Computed values

PBE0-D3(BJ) predicts that gaseous CoH(CO)4 has a dipole moment of 0.28 D, a HOMO energy of -7.67 eV, a theoretical HOMO-LUMO gap of 6.71 eV, a zero-point energy of 109.7 kJ/mol, a standard entropy at 298 K of 398 J/(mol K) and a harmonic wavenumber of the strongest infrared band of 2136 cm-1.

HSE06 predicts that a carbon-for-oxygen substitution in tetragonal TiPbO3 (P4mm) (2c Wyckoff site, 2 Ti neighbors, mean distance 1.97 Å) (remark: a further charge may be stable) has a highest stable charge of 4 e and a lowest stable charge of -2 e.

PBE0-D3(BJ) predicts that gaseous P(OH) has a dipole moment of 1.56 D, a HOMO energy of -6.05 eV, a theoretical HOMO-LUMO gap of 3.75 eV, a zero-point energy of 33.6 kJ/mol, a standard entropy at 298 K of 243 J/(mol K) and a harmonic wavenumber of the strongest infrared band of 838 cm-1.

HSE06 ΔSCF on r2SCAN+rVV10 geometries predicts that an Al atom (in C2H8AlHfO3; bonded to 2 O and 2 C) of the adsorbed product of the step Hf-O-H* + AlMe3 → Hf-O-AlMe2* + CH4 (earlier: HfCl4 binds at O-H and loses Cl as HCl, then H2O replaces the grafted group's Cl with OH, releasing HCl (three times)) on (101)-oriented α-cristobalite SiO2 with a single-silanol surface concentration of 4.9 × 10¹⁴ cm⁻² (surface coverage 0.61 nm⁻²) (remark: its lab check passed, but had no case like this; its calibration, in a metal, may not carry over; the product may have lower forms) has a core-level Al 2p3/2 binding energy (from the vacuum level of the adsorbate-free surface, calibrated to one measured line) of 78.78 eV.

r²SCAN gives one impact of a neutral 6.8 eV Xe atom on bare Pt(111) slab (projectile launched 45° from the normal, aimed to miss one top-layer platinum atom by 1.61 Å and another by 0.84 Å, 0 K substrate, taken when the projectile feels the strongest force) (remark: not checked against measurements; one trajectory, not a mean) a potential energy (relative to the slab at rest and the projectile far away) of 2.27 eV.

r²SCAN predicts that a sulfur-for-oxygen substitution in baddeleyite-type HfO2 (+2 charge state, on the oxygen site with 3 hafnium neighbors between 2.04 and 2.14 Å) (remark: such values missed their lab check) has an initial-state O 1s binding-energy shift from the perfect crystal (one atom 2.1 Å from the defect's centre) of 2.74 eV, an initial-state O 1s binding-energy shift from the perfect crystal (one atom 2.7 Å from the defect's centre, the lower in value of 2 sorts there) of 0.35 eV, an initial-state O 1s binding-energy shift from the perfect crystal (one atom 2.7 Å from the defect's centre, the higher in value of 2 sorts there) of 0.69 eV, an initial-state O 1s binding-energy shift from the perfect crystal (one atom 2.8 Å from the defect's centre, the lower in value of 2 sorts there) of 0.47 eV, an initial-state O 1s binding-energy shift from the perfect crystal (mean over 2 atoms 2.8 Å from the defect's centre, the higher in value of 2 sorts there) of 0.57 eV and an initial-state O 1s binding-energy shift from the perfect crystal (one atom 2.9 Å from the defect's centre) of 0.49 eV.

rev-vdW-DF2 predicts that CH3C(C)CHC(C)CH3 adsorbed on Ru(0001) has a shortest bond from adsorbate C to surface Ru of 1.99 Å and a longest C-C bond length within the adsorbate of 1.51 Å.

HSE06 (relaxed in HSE06) predicts that oxygen vacancy in 2:1:3 amorphous In-Ga-Zn oxide (In:Ga:Zn cation ratio) (structure 3, 162 atoms per cell) (remark: a learned potential made the glass; not checked against measurements; the RPA puts such levels lower in energy; corrected for the glass's own relaxation) has a transition level below conduction band (+2/0, between each charge's most stable site) of -0.61 eV.